Calculated properties

Rh-Hf-Sn compound Rh2HfSn (space group I4/mmm, tetragonal) / DFT-r2SCAN / electrons per atom (filled shells, Sn 5p): 2.8 / band centre from the Fermi level (filled shells, Sn 5p): -4.32 eV
NaGdPo2 (space group R-3m, rhombohedral) / r²SCAN+rVV10 / electrons per atom (filled shells, Gd 5d): 1.8 / band centre from the valence band top (filled shells, Gd 5d): -2.26 eV / electrons per atom (filled shells, Gd 4f): 7.1 / band centre from the valence band top (filled shells, Gd 4f): -5.46 eV / electrons per atom (filled shells, Po 6p): 4.7 / band centre from the valence band top (filled shells, Po 6p): -1.81 eV
magnesium chromium fluoride (Mg2CrF6) (space group P42/mnm, tetragonal) / r²SCAN+U / electrons per atom (filled shells, Cr 3d): 4.3 / band centre from the valence band top (filled shells, Cr 3d): -1.92 eV / electrons per atom (filled shells, F 2p): 5.8 / band centre from the valence band top (filled shells, F 2p): -6.57 eV
MgPt2Zn (space group P4/mmm) / DFT-r2SCAN / electrons per atom (filled shells, Pt 5d): 9.3 / band centre from the Fermi level (filled shells, Pt 5d): -3.33 eV / electrons per atom (filled shells, Zn 3d): 10 / band centre from the Fermi level (filled shells, Zn 3d): -7.35 eV